crystal & symmetry & method & result \\
\hline
CrO(PO4) & P4/n & r²SCAN+U+rVV10 & barrier to sliding 19.35 meV/Å² \\
monoclinic Pb$_2$Mn$_3$O$_8$ & C2/m, No. 12 & r²SCAN+U+rVV10 & barrier to sliding 18.44 meV/Å² \\
monoclinic GeSe$_3$ & P2$_1$/m, No. 11 & optB86b-vdW & barrier to sliding 29.19 meV/Å²; barrier to sliding, at the harder gap if there are two 29.19 meV/Å² \\
RuVTe3 & P21/m & r²SCAN+rVV10 & barrier to sliding 4.85 meV/Å² \\